DFT results

According to r2SCAN+rVV10, Ni2SSe2 (space group R-3m, no. 166) (pressure: 1.5 GPa) has a lattice constant a of 3.432 Å, a lattice constant c of 23.05 Å, a density of 6.516 g/cm³, a mean distance to the nearest neighbour of 2.348 Å, a shortest distance from S to its first shell of neighbours of 2.434 Å and a longest distance from S to its first shell of neighbours of 2.434 Å.

At the AM05 level, CrPd5Cu2 (space group I4/mmm) (on the lattice of CrNi5Cu2) shows a density of states within about 0.2 eV of the Fermi level of 0.719 states/eV per atom, a spin polarisation near the Fermi level of 30.59 % and a largest spin moment on one atom of 1.968 μB.

At the HSE06 hybrid DFT level, the hafnium scandium gallium nitride Hf6ScGaN (space group F-43m, no. 216) shows a calculated band gap of 0.00 eV.

At the DFT (PBEsol) level, Ge6SSe3Te2 (space group P3m1, no. 156) (+3% biaxial strain in (0001), no Poisson relaxation) (remark: doubtful: two programs disagree under PBEsol) shows an energy relative to the unstrained cell of 16.08 meV/atom.

According to r2SCAN+SOC, the Ta-Co compound TaCo (space group R-3m, no. 166) has a density of states within about 0.2 eV of the Fermi level of 0.891 states/eV per atom, a largest spin moment on one atom of 1.604 μB, a largest orbital moment on one atom, in size of 0.070 μB and an energy relative to the Pnma structure of 386.3 meV/atom.

According to rev-vdW-DF2, Li2TeCl6 (space group P-31m, no. 162) (+3% strain applied along the [1-100] axis) has an energy relative to the unstrained cell of 2.308 meV/atom and a uniaxial stress, positive in tension of 1.025 GPa.

According to PET-OMat-S (machine-learned potential), YMn3Ga9 (space group C2/m) (+3% uniaxial strain along [001]) has a volume of 16.2 Å³/atom.

At the HSE06 hybrid DFT level, the scandium indium nitride Sc4In3N7 (space group I4mm, no. 107) shows a lattice constant a of 3.223 Å, a lattice constant c of 32.04 Å, a density of 6.212 g/cm³ and a mean distance to the nearest neighbour of 2.254 Å.

At the BEEF-vdW level, Sr2TeI2 (space group R-3m) shows a mean electron mass of 0.70 m_e.

At the PET-MAD-S 1.6 (machine-learned potential) level, SrLuF5 (space group Immm) shows an energy of formation of -4.24 eV/atom.

According to HSE06 hybrid DFT, Ge9C7 (space group P3m1, no. 156) has a calculated band gap of 0.00 eV.

At the BLYP level, SrLaBiZrO6 (space group R3) shows a calculated smallest direct gap of 3.744 eV.

At the WC level, Co2AlSi (space group Fm-3m) (spins alternating (110) planes) (remark: doubtful: it includes the strain energy of another functional's geometry) shows an energy relative to the ferromagnetic start of 35.53 meV per Co atom.

According to r2SCAN meta-GGA, Mg2Hg2ZnTe5 (space group I-4m2) has a hole mass (harmonic mean over directions) of 0.246 m_e.

According to r2SCAN meta-GGA, the cesium iridium fluoride CsIrF6 (space group R-3m, no. 166) (+1.5% strain applied along the [0001] axis) (remark: doubtful: the average over energy may be far from the value at the Fermi level itself, and can even change the other way) has a density of states within about 0.2 eV of the Fermi level of 0.982 states/eV per atom.

According to WC, the Au-Sn compound Au2Sn (space group Fm-3m, no. 225) has a density of states within about 0.2 eV of the Fermi level of 0.373 states/eV per atom and a mean Fermi velocity of 11.63 10⁵ m/s.

According to MACE-MPA-0 (machine-learned potential), the strontium zirconium oxide Sr2Zr3O8 (space group C2/m, no. 12) has a bulk modulus of 98 GPa.

According to sX-LDA, Pb4SnSe3Te2 (space group I4mm, no. 107) (ε_biax = +1% in the (001) plane) has a calculated band gap of 0.54 eV.

At the r2SCAN meta-GGA level, CuSb2PtO6 (space group R3, no. 146) shows a density of states within about 0.2 eV of the Fermi level of 0.518 states/eV per atom.

According to OFR2, Sc2SbSe (space group Pmmn) (remark: doubtful: it includes the strain energy of another functional's geometry) has an energy of formation of -1.38 eV/atom.

At the evGW0@PBEsol level, HfSn2PtS8 (space group P3m1) (+3.6% biaxial strain in the (0001) plane) shows a calculated smallest direct gap of 2.044 eV and a median energy of the optical transitions of 5.173 eV.

According to SOGGA11, SnSb2O6 (space group C2/c, no. 15) (ε_biax = -1.6% in the (001) plane) has an energy relative to the unstrained cell of 5.161 meV/atom and a mean in-plane stress, positive in tension of -3.379 GPa.

At the r2SCAN meta-GGA level, strontium nitride iodide (Sr2NI) (space group R-3m, no. 166) shows a shear modulus (Hill average) of 28.10 GPa, a Young's modulus (Hill average) of 70.04 GPa, an elastic constant C11 of 89.28 GPa, an elastic constant C12 of 30.13 GPa and an elastic constant C13 of 22.80 GPa.

At the HSE12 level, Fe7Re6 (space group R-3m) shows a net moment of 1.68 μB/atom.

According to DFT-LDA, the strontium barium titanium oxide SrBa3Ti4O12 (space group Amm2, no. 38) has a calculated band gap of 1.73 eV.

At the GFN1-xTB (tight binding) level, ordered Si0.5Ge0.4Sn0.1 (space group Imm2, no. 44) (pressure: 6 GPa) shows a volume of 22.2 Å³/atom.

According to r2SCAN meta-GGA, the Zn-Ta-Ni compound ZnTaNi2 (space group P4/mmm, no. 123) has a density of states within about 0.2 eV of the Fermi level of 0.570 states/eV per atom.

At the r2SCAN-L level, the strontium iridium oxide Sr3IrO6 (space group Fm-3m, no. 225) shows a volume of 15.3 Å³/atom.

According to HSE06 hybrid DFT, the Ti-Co compound TiCo (space group Pm-3m, no. 221) (-2.4% strain applied along the [111] axis) (remark: doubtful) has a net moment of 0.46 μB/atom.

According to PBEsol+D3, AgC4N3 (space group Ima2) (at 6 GPa) has a calculated band gap of 2.72 eV.

At the BEEF-vdW level, the Cs-Na-Hg-Bi compound CsNaHgBi (space group R3m, no. 160) shows a volume of 45.0 Å³/atom.

At the PET-OMat-S+D3(BJ) (machine-learned potential) level, the cadmium lead fluoride CdPbF6 (space group R-3, no. 148) (pressure: 6 GPa) shows a volume of 13.9 Å³/atom.